DFT results

Within rev-vdW-DF2, dissociation of adsorbed C2H4 into 2 adsorbed CH2 on the N/Ti-terminated TiN(100) surface (remark: not checked against measurements) is found to have a reaction energy (each species adsorbed separately) of 1.89 eV.
The reaction Ru(EtCp)* + H2 → RuH* + EtCpH on β-Si3N4(0001) with 6.0 OH and 6.0 NH per nm², carrying the product of O-H* + Ru(EtCp)2 → O-Ru(EtCp)* + EtCpH (1.50 nm² cell) was studied in r2SCAN+rVV10 (remark: not checked against measurements; the slab has a lower form), where its reaction energy (from the separated reactants to the adsorbed products) equals 0.09 eV and its reaction energy (from the separated reactants to the separated products, with the surface annealed) equals 3.21 eV.
Within HSE06-D3(BJ)//r2SCAN+rVV10, the reaction Mo(CO)6 → Mo(CO)5* + CO at a full inhibitor layer of hexanethiol (bound by HexSH + OH* → C6H13S* + H2O; 4.5 per nm²), less one molecule per cell, on amorphous Al2O3 with 7.2 OH per nm² (1.11 nm² cell) (remark: not checked against measurements; one patch of a glass that a learned potential made; the slab has a lower form) is found to have a reaction energy (from the separated reactants to the separated products) of 0.89 eV.
Within optB88-vdW//rev-vdW-DF2, the fragmentation of surface-bound HI into adsorbed H and I atoms on the Ni-terminated (100) facet of δ-Ni2Si (Miller indices for b < a < c) (remark: not checked against measurements) is found to have a reaction energy (each species adsorbed separately) of -1.43 eV.
Within rev-vdW-DF2, the reaction H2* + Br* → HBr* + H* on Si-terminated C54-TiSi2(111) (remark: not checked against measurements) is found to have a reaction energy (each species adsorbed separately) of 0.71 eV.
Within rev-vdW-DF2, the reaction CCHCHC(C)O* → CCHCHCC* + O* on Ir(211) (remark: not checked against measurements) is found to have a reaction energy (each species adsorbed separately) of -0.21 eV.
The reaction O-H* + Mo(NtBu)2(NMe2)2 → O-Mo(NtBu)2(NMe2)* + HNMe2 (Mo(NtBu)2(NMe2)2 = bis(tert-butylimido)bis(dimethylamido)molybdenum) on OH-terminated amorphous TiO2 (4.1 OH nm⁻²) (1.46 nm² cell) was studied in rev-vdW-DF2//r2SCAN+rVV10 (remark: not checked against measurements; one patch of a glass that a learned potential made), where its reaction energy (from the separated reactants to the adsorbed products) equals -2.13 eV, its reaction energy (from the separated reactants to the separated products) equals -0.66 eV and its desorption energy of the gaseous product equals 1.47 eV.
Within RPBE//r2SCAN+rVV10, the reaction H* + H* → H2(g) (recombinative desorption) at the two atoms of one dimer (Si-H and Si-H) on H-covered Si(001)-2×1, with one P atom in the nearest like top site that isn't bonded to the site (no H on P, 2.36 nm² cell) (remark: not checked against measurements) is found to have a reaction energy (to the separated products) of 1.84 eV, a reaction energy (to the adsorbed products, before desorption) of 1.85 eV and a desorption energy of the gaseous product of -0.02 eV.
Within optB88-vdW//rev-vdW-DF2, CH3CH(CH)NC(CH3)NCH(CH3)CH3* → CH3CH(CH3)NC(CH3)N* + CH3CHCH* on Al/Co-terminated CoAl(110) (remark: not checked against measurements; the program warned about an electronic state) is found to have a reaction energy (each species adsorbed separately) of -0.66 eV.
Within RPBE//rev-vdW-DF2, the elementary step Al(CH3CH(CH2)CH3)F2* → F* + Al(CH3CH(CH2)CH3)F* on the Al termination of RuAl(100) (remark: this method puts whole depositions too far uphill) is found to have a reaction energy (each species adsorbed separately) of 0.65 eV.
The reaction Si-O + H2O → Si-OH + H-O of one molecule with one Si-O bond in vitreous Y2Si2O7 (at one 1.57 Å bond picked for a low transition state, with the attacked Si bonded to 4 O, and the leaving O to 1 Si and 1 Y at an angle of 139° to the bond) was studied in rev-vdW-DF2 on r2SCAN+rVV10 geometries (remark: the same calculation in r2SCAN+rVV10 missed its lab check on reaction energies; a learned potential made the glass; other bonds change too; the search is unsure in glasses with a metal; the attacked bond doesn't fully break; includes a lasting rearrangement of the glass), where its reaction energy (from the free gas and the empty glass, negative if favourable) equals -0.31 eV.
Within HSE06-D3(BJ)//r2SCAN+rVV10, the reaction O-[C3H9Si]* + Si2Cl6 → O-Si(SiCl3)Cl2* + [C3H9Si]Cl at a full inhibitor layer of (dimethylamino)trimethylsilane (bound by SiMe3(NMe2) + H* → SiC3H9* + C2H7N; 2.8 per nm²), less one molecule per cell, on OH-terminated amorphous SiO2 (4.1 OH nm⁻²) (1.45 nm² cell) (remark: not checked against measurements; one patch of a glass that a learned potential made; the slab has a lower form) is found to have a reaction energy (from the separated reactants to the adsorbed products) of 0.13 eV and a reaction energy (from the separated reactants to the separated products) of 0.09 eV.